Computed values

Q: What does r²SCAN shifted to the HSE06 gap give for SrPd3Hf4O12 in Im-3?
A: The direct absorption edge (α = 10 μm⁻¹) is 3.45 eV, the absorption coefficient at 589 nm from direct transitions is 0.00 per μm and the ideal solar conversion efficiency of a 0.5 micron thick PV cell without phonon-assisted absorption is 3.9 %.